Calculated properties

1. AuIn (Cmcm, orthorhombic): r2SCAN meta-GGA DOS within ~0.2 eV of EF 0.291 states/eV per atom, average electron speed at the Fermi level 11.71 10⁵ m/s
2. Ti2RuSi2, (100) thin film, about 9 Å thick (on the ordered crystal's own axes), with V for the outermost Ti: HSE06 hybrid DFT DOS within ~0.2 eV of EF 0.507 states/eV per atom
3. PtNi3Cu2Al4 (P3m1, trigonal), (11-20) face, 8.0 Å film: vdW-DF3-opt2 DOS within ~0.2 eV of EF 0.514 states/eV per atom
4. MoCr (Pm-3m, cubic): r2SCAN meta-GGA DOS within ~0.2 eV of EF 0.546 states/eV per atom, average electron speed at the Fermi level 5.093 10⁵ m/s
5. ε-Ti2N (P42/mnm), (101) surface, 10.2 Å film: DFT (PBEsol) DOS within ~0.2 eV of EF 0.947 states/eV per atom
6. Ba2Pt3, (110) thin film, about 7 Å thick, with Pd for the outermost Pt: r2SCAN meta-GGA DOS within ~0.2 eV of EF 0.439 states/eV per atom
7. YZnRhGe2 (I-4m2, tetragonal), (100) face, 4.0 Å film: r2SCAN meta-GGA DOS within ~0.2 eV of EF 0.462 states/eV per atom
8. Ti4Al (Imma, orthorhombic), (100) face, 6.6 Å film: HSE06 hybrid DFT DOS within ~0.2 eV of EF 0.839 states/eV per atom
9. Y3PdZn3Ge2 (P-62m, hexagonal), (10-10) face, 17.8 Å film: r²SCAN+D3(BJ) DOS within ~0.2 eV of EF 0.410 states/eV per atom
10. MgSc3Au2 (P4/mmm), (110) surface, 9.7 Å film: r2SCAN meta-GGA DOS within ~0.2 eV of EF 0.920 states/eV per atom
11. Rh3Ni (Pmmm), (110) surface, 8.6 Å film: DFT-LDA DOS within ~0.2 eV of EF 1.792 states/eV per atom
12. Y4SnTe4 (C2/m, monoclinic): HSE06 hybrid DFT DOS within ~0.2 eV of EF 0.043 states/eV per atom
13. BaNiGe (P4/nmm, tetragonal), (101) face, 11.3 Å film: DFT (PBEsol) DOS within ~0.2 eV of EF 0.814 states/eV per atom
14. Sc2ZrN3 (P-3m1, trigonal), (10-10) face, 11.0 Å film: r2SCAN meta-GGA DOS within ~0.2 eV of EF 0.203 states/eV per atom
15. V5Cr (Cmmm), (100) surface, 10.4 Å film: r²SCAN+rVV10 DOS within ~0.2 eV of EF 1.413 states/eV per atom
16. RhNi3Se8 (P-3m1, trigonal), two-dimensional (2D) nanosheet, 1 layer: r²SCAN+rVV10 DOS within ~0.2 eV of EF 0.358 states/eV per atom